DFT results

[DFT-r2SCAN] VGeSi in P4/nmm, (001) surface: surface energy = 0.91 J/m2
[DFT-r2SCAN] Hf6Pd16Al7 in Fm-3m, (311) surface: surface energy = 1.85 J/m2
[DFT-r2SCAN] Ag2Ir2O7 in Fd-3m, (111) surface: surface energy = 1.25 J/m2
[r2SCAN+U+rVV10] Cu3NaO4 in Pm-3n, (211) surface: surface energy = 1.27 J/m2
[r2SCAN+rVV10] ZnIn4Al2SiP8 in P2, (010) surface (remark: may be polar): surface energy = 1.15 J/m2
[r2SCAN+rVV10] B2Ba5N6Si in Imm2, (011) surface (remark: may be polar): surface energy = 0.73 J/m2
[DFT-r2SCAN] NiP6Ru in C2/m, (100) surface, nonmagnetic calculation: surface energy = 1.17 J/m2
[DFT-r2SCAN] Ir2P2Ra in P3_221, (10-10) surface (remark: may be polar): surface energy = 0.90 J/m2
[DFT-PBEsol] PdPt3Bi4 in P-3m1, (10-11) surface: surface energy = 0.75 J/m2
[DFT-r2SCAN] AlBeN4PZn in Pna2_1, (310) surface: surface energy = 1.88 J/m2
[r2SCAN+rVV10] Cs2PtTe2 in C2/m, (100) surface: surface energy = 0.45 J/m2
[DFT-r2SCAN] HgSe3Si in Pnma, (001) surface: surface energy = 0.20 J/m2
[DFT-r2SCAN] ordered In0.75Al0.25As in R3m, (11-23) surface (remark: may be polar): surface energy = 0.77 J/m2
[r2SCAN+rVV10] Sb4TeSe5 in P2/m, (001) surface: surface energy = 0.16 J/m2
[DFT-r2SCAN] Co4Fe3Ge in P4/mmm, (100) surface: surface energy = 2.33 J/m2
[DFT-r2SCAN] ordered Ga0.5Al0.5N in P-4m2, (100) surface: surface energy = 2.26 J/m2
[DFT-r2SCAN] Ca23PtSb8(BO3)8 in P-6m2, (10-11) surface (remark: perhaps lowered by a distortion): surface energy = 0.90 J/m2
[DFT-r2SCAN] PrNiGe3 in Cmmm, (100) surface, no spin: surface energy = 1.22 J/m2
[DFT-r2SCAN] K3Er2RhS6 in C2/m, (130) surface: surface energy = 0.61 J/m2
[DFT-r2SCAN] anti-Ruddlesden–Popper As2Ca4O in I4/mmm, (110) surface: surface energy = 0.81 J/m2
[vdW-DF-cx] NbSe2 in P6_3/mmc, (0001) surface: surface energy = 0.24 J/m2
[DFT-r2SCAN] B6Mo3Ni20 in Fm-3m, (110) surface, nonmagnetic calculation: surface energy = 2.68 J/m2
[DFT-r2SCAN] P4Ta3V in Pmm2, (001) surface: surface energy = 2.10 J/m2
[r2SCAN+U] cubic Co3O4, (100) surface (remark: may be polar): surface energy = 1.94 J/m2